First-principles data

Compound  Functional  Remark  Thermodynamic threshold (T = 0 K) [eV]
gas-phase ion-pair formation e⁻ + AlH(OiPr) → AlH⁻ + OiPr⁺ (rearranged) + e⁻  CCSD(T)//ωB97X-D3(BJ)  not checked against measurements  8.98
dipolar dissociation (DD) channel e⁻ + CoH(CO) → H⁻ + [Co(CO)]⁺ + e⁻ (gas phase)  r²SCAN-D4//ωB97X-D3(BJ)  not checked against measurements  9.57